Within r2SCAN-D4//ωB97X-D3(BJ), the gas-phase dissociative ionization e⁻ + PhEt → CH2Ph⁺ + CH3 + 2 e⁻ (parent molecule: ethylbenzene) is found to have a thermodynamic threshold energy at 0 K of 10.24 eV.
The reaction Sr(CH3)* + F* → Sr vacancy + SrF(CH3)(g) at a top Sr atom (originally bonded to 7 F) on (111) SrF2 (surface unit cell of 1.29 nm²) was studied in ωB97M-V//r2SCAN+rVV10 (remark: not checked against measurements), where its desorption energy of the volatile etch product equals 6.46 eV.
Within rev-vdW-DF2, Rh(C2H4)Cp adsorbed on Rh(211) (remark: this method missed its lab check) is found to have a reaction energy of formation from solid rhodium, gaseous CH4 and gaseous H2 of 5.27 eV.
Within r2SCAN+rVV10 on r2SCAN geometries, Y interstitial in a-SiO2 (charge state 0, averaged over the lowest-energy site in each cell) (remark: not checked against measurements; a learned potential made the glass) is found to have an insertion energy relative to bulk Y of 0.08 eV and a solution energy (atomic Y reference) of -4.26 eV.
Within HSE06, the Cl_O defect in hexagonal La2O3 (P-3m1) (at the 1a Wyckoff position with 6 La + 6 O neighbours, average distance 2.94 Å) (remark: this charge state isn't settled) is found to have a d_min(Cl–La), q = -1 of 2.89 Å and an off-center displacement of Cl (charge state -1) of 0.00 Å.
Within RPBE//rev-vdW-DF2, adsorbed SiH3 on a NiSi(111) surface terminated by nickel and silicon and already carrying 1.9 acetylacetonate ligands per square nanometer (1.54 nm² cell, acac: acetylacetonate) (remark: the same calculation in rev-vdW-DF2 missed its lab check on clean surfaces) is found to have a formation energy relative to SiH4(g) and H2(g) of -0.26 eV.
Within r2SCAN+rVV10 on rescaled rev-vdW-DF2 geometries, Ga-substituted tetragonal MoSi2(110) (one Mo site, 2.3 Å below the Mo/Si-terminated surface) (remark: the same calculation in rev-vdW-DF2 missed its lab check on pure metals) is found to have a substitutional incorporation energy (Ga source: gaseous GaH3 minus 3/2 H2, Mo sink: crystalline Mo) of 2.40 eV and an energy change on moving the impurity to this site from an equivalent site 4.6 Å below the surface of -0.56 eV.
Within ωB97M-V/SMD//B3LYP-D4, the first transition state in the aqueous cleavage of the Ge-O bond of Ge(OH)3-OGe(OH)3 (a cluster model of GeO2) by water (helped by NH3) (3 further explicit waters, etchant at 1 mol/L, associative path; at this point: Ge-O forms and H transfer) is found to have a Wiberg bond index of the Ge–O bond to the leaving group of 0.70, an IAO charge on the central Ge atom of 1.71 e, an IAO charge on the leaving O of -0.96 e and a Wiberg index of the developing Ge···O bond of 0.41.
Ge_In–N_O in bixbyite In2O3 (Ia-3) (charge +3, spin 1/2, on the In site with 6 O at a mean 2.19 Å, about C1 symmetry, nucleus: Ge with 4 O at 1.84 to 1.93 Å and 1 N at 1.87 Å, part of the defect, 1.87 Å from the atom with the most spin) was studied in DD-PBE0 on HSE06 geometries (remark: the isotropic part lacks core polarization), where its isotropic component of the germanium-73 hyperfine tensor equals 20.5 MHz and its anisotropic ⁷³Ge hyperfine coupling constant b (A∥ = a + 2b) equals 0.52 MHz.
An F atom (bonded to Cl; one of 2 alike) of intact adsorbed ClF3 on amorphous HfO2 with 6.7 OH per nm² (coverage 0.84 per nm²) was studied in HSE06 ΔSCF on r2SCAN+rVV10 geometries (remark: its lab check passed, but had no case like this; one small patch, and a learned potential made the glass; at best metastable, as a reacted form is lower; less sure, as electrons probably drifted into a level that the hole pulls down), where its F 1s XPS binding energy referred to the vacuum level of the surface before adsorption and calibrated to a single measured peak equals 688.52 eV.
Within TASK, an O vacancy near the interface of amorphous SiO2 on amorphous InGaZnO4 (0.7 Å into the amorphous InGaZnO4 from interface 2) (remark: one site in one model; shallow levels aren't counted; a lower structure may be missing) is found to have a lowest-formation-energy charge state across the whole amorphous InGaZnO4 band gap of 2 e.
Within harmonic transition-state theory on optB88-vdW//rev-vdW-DF2, the reaction Ru(EtCp)2* + O* → Ru(EtCp)* + cyclo[C(CH2CH3)(O)CHCHCHCH]* on Ru(0001) precovered with 5.0 O per nm² (1.59 nm² surface supercell) (remark: the same calculation in rev-vdW-DF2 missed its lab check on clean surfaces' barriers; DFT didn't follow the whole path; may be too fast, as any rise to the separated fragments isn't counted) is found to have a log10 of the forward rate constant in s⁻¹ at 200 °C, per site at unit coverages of -9.4, a log10 of the forward rate constant in s⁻¹ at 300 °C, per site at unit coverages of -5.6 and a log10 of the forward rate constant in s⁻¹ at 400 °C, per site at unit coverages of -3.0.
Within ωB97M-V/SMD//B3LYP-D4, the third transition state in the aqueous cleavage of the Si-N bond of Si(NH2)3-NHSi(OH)3 (a cluster model of silicon nitride) by F⁻ (3 further explicit waters, etchant at 1 mol/L, associative path; at this point: H transfer) is found to have a Wiberg bond index of the Si–N bond to the leaving group of 0.60, an IAO charge on the central Si atom of 1.77 e and an IAO charge on the leaving N of -1.07 e.
Within scalar-relativistic r2SCAN, the B–I pair (neutral atoms, isolated) (lowest electronic state identified) (remark: the basis may hold a barely bound electron too tightly) is found to have a highest occupied molecular orbital energy at a separation of 0.15 Å of -0.84 eV.
Within one-shot HSE06 on r2SCAN+rVV10 orbitals and geometries, a (001) slab in vacuum with 7 cation layers cleaved from bulk α-PbO2-type SnO2 (space group Pbcn) (indices based on a 4.7 × 5.7 × 5.2 Å unit cell, bare surfaces) (remark: not checked against measurements) is found to have a specific surface energy (mean of both faces) of 1.6 J m-2, a total energy referenced to the bulk rutile structure (space group P42/mnm) of 449.4 meV per cation and a bulk energy of the corresponding polymorph with respect to rutile (P42/mnm) of 59.5 meV per cation.
A Ga atom (bonded to 4 O; 3.27 Å from the defect) at interstitial H (charge +1; as a hydroxyl; nearest metals Ga at 2.5 Å, In at 2.6 Å, In at 2.8 Å, Zn at 2.8 Å and Ga at 2.8 Å) in amorphous InGaZnO4 was studied in r2SCAN (remark: not checked against measurements; a learned potential made the glass; without the cell's charged background, about 0.2 eV higher per unit of positive charge; with the core hole its sign may differ), where its initial-state Ga 1s binding energy relative to the average for gallium in the defect-free film equals 0.51 eV and its defect-induced initial-state shift in the Ga 1s binding energy of the same atom equals 0.03 eV.